DFT results

With r2SCAN+rVV10, we obtain for a vacuum-separated ZrO2 (111) slab containing 5 cation planes and constructed from the non-centrosymmetric orthorhombic structure (space group Pca2_1) (polar axis along c, 2 O per surface replaced by 2 F each, per 46 Å² cell) (remark: not checked against measurements; it may have no barrier to the lower form; only metastable) an eff. coordination no., cation layer 1 from the positive-polarization side of 5.7, an eff. coordination no., cation layer 2 from the positive-polarization side of 6.2, an eff. coordination no., cation layer 3 from the positive-polarization side of 6.4, an eff. coordination no., cation layer 4 from the positive-polarization side of 6.4 and an eff. coordination no., cation layer 5 from the positive-polarization side of 5.9.